1. CaNi₂Si (R3̄m, No. 166): DFT (PBEsol) density of states within about 0.2 eV of the Fermi energy 0.580 states/eV per atom, average vF 5.300 10⁵ m/s, Voigt–Reuss–Hill shear modulus 41.13 GPa, VRH-averaged elastic modulus E 106.9 GPa, elastic constant C11 217.1 GPa, elastic constant C12 82.62 GPa
2. ordered In₀.₂Ga₀.₈P₀.₄Sb₀.₆ (R3m, No. 160), under 4 GPa: r2SCAN meta-GGA density of states within about 0.2 eV of the Fermi energy 0.025 states/eV per atom
3. epsilon-FeSi-type nickel monosilicide: HSEsol (remark: doubtful: the average over energy may be far from the value at the Fermi level itself, and can even change the other way) density of states within about 0.2 eV of the Fermi energy 0.242 states/eV per atom
4. Hf₃ZrCN₂ (I4mm, No. 107), in the unit cell of Hf₃NbCN₂: r2SCAN+rVV10 density of states within about 0.2 eV of the Fermi energy 0.460 states/eV per atom
5. ZrTaZn (Imma, No. 74), in the unit cell of ZrTaAl: DFT (PBEsol) density of states within about 0.2 eV of the Fermi energy 1.065 states/eV per atom, Drude plasma energy ħω_p averaged over directions 3.037 eV, direction-averaged resistivity scaling figure of merit (ρ0λ) 15.49 10⁻¹⁶ Ω m²
6. Sr₄IrAu (P4/mmm, No. 123): LAK density of states within about 0.2 eV of the Fermi energy 0.189 states/eV per atom
7. ordered Si₀.₅Ge₀.₂₅Sn₀.₂₅ (P3m1, No. 156), under biaxial strain of -2% in the (101̄0) plane: DFT (PBEsol) density of states within about 0.2 eV of the Fermi energy 0.148 states/eV per atom, Drude plasma energy ħω_p averaged over directions 1.634 eV, direction-averaged resistivity scaling figure of merit (ρ0λ) 75.06 10⁻¹⁶ Ω m², energy relative to the unstrained structure 8.492 meV/atom, mean biaxial stress (tension positive) -2.959 GPa
8. Ti₆Al₂N (P3̄m1, No. 164): HSE12s density of states within about 0.2 eV of the Fermi energy 0.719 states/eV per atom
9. Hf2ZnGa (Amm2): DFT-LDA density of states within about 0.2 eV of the Fermi energy 0.796 states/eV per atom, average vF 3.832 10⁵ m/s
10. Ga₄NP₂Sb (P3m1, No. 156), -1% strain applied along the [11̄00] axis: TM density of states within about 0.2 eV of the Fermi energy 0.120 states/eV per atom
11. Heusler alloy TiRu₂Ge, [110], [001] shear strain component = +1.8%: OFR2 density of states within about 0.2 eV of the Fermi energy 0.045 states/eV per atom, energy relative to the unstrained structure 1.812 meV/atom, shearing stress 2.213 GPa
12. Ba₂N₂F (C2/c, No. 15), under biaxial strain of -1% in the (001) plane: r2SCAN+SOC density of states within about 0.2 eV of the Fermi energy 0.362 states/eV per atom
13. InAu₂Bi (Pm, No. 6), under 8 GPa: HSE06 hybrid DFT (remark: doubtful: it relaxed to a cell whose proportions differ from the given one's by over 8%) density of states within about 0.2 eV of the Fermi energy 0.319 states/eV per atom, average vF 10.26 10⁵ m/s
14. Ti₂VNi (P4/mmm, No. 123): r2SCAN meta-GGA density of states within about 0.2 eV of the Fermi energy 1.085 states/eV per atom, average vF 3.159 10⁵ m/s
15. SrLaAuGa (F4̄3m, No. 216): HSE06 hybrid DFT density of states within about 0.2 eV of the Fermi energy 0.664 states/eV per atom, average vF 5.009 10⁵ m/s, Voigt–Reuss–Hill shear modulus 21.60 GPa, VRH-averaged elastic modulus E 56.44 GPa, elastic constant C11 68.08 GPa, elastic constant C12 38.78 GPa
16. MgNi₂In (P4/mmm, No. 123): SOGGA density of states within about 0.2 eV of the Fermi energy 0.590 states/eV per atom, average vF 4.913 10⁵ m/s, Drude plasma energy ħω_p averaged over directions 6.088 eV, intraband plasma energy for polarisation parallel to the basal plane 5.921 eV, Drude plasma energy ħω_p along the c axis 6.409 eV, direction-averaged resistivity scaling figure of merit (ρ0λ) 8.062 10⁻¹⁶ Ω m²
17. dizirconium silicide (I4/mcm, No. 140): HSE06 hybrid DFT density of states within about 0.2 eV of the Fermi energy 0.382 states/eV per atom
18. PdCu₂Ga (P4/mmm, No. 123): SCAN density of states within about 0.2 eV of the Fermi energy 0.416 states/eV per atom, average vF 6.751 10⁵ m/s
19. inverse Heusler Mn2RuSn (F-43m), -1.5% biaxial strain in the (111) plane: optB86b-vdW+SOC density of states within about 0.2 eV of the Fermi energy 1.237 states/eV per atom, maximum local spin moment 3.277 μ_B, largest orbital moment magnitude on any atom 0.047 μ_B
20. CaZr₂Ir₂ (I4/mmm, No. 139): mBEEF density of states within about 0.2 eV of the Fermi energy 0.695 states/eV per atom
21. TaV₂SiC₄ (P3m1, No. 156): HISS density of states within about 0.2 eV of the Fermi energy 0.381 states/eV per atom
22. CaMg2Cd2 (I4/mmm): TM density of states within about 0.2 eV of the Fermi energy 0.556 states/eV per atom
23. LaRh2Si2P (I4/mmm): DFT-LDA density of states within about 0.2 eV of the Fermi energy 0.452 states/eV per atom
24. In₄NP₂Sb (P4̄m2, No. 115): TPSS density of states within about 0.2 eV of the Fermi energy 0.114 states/eV per atom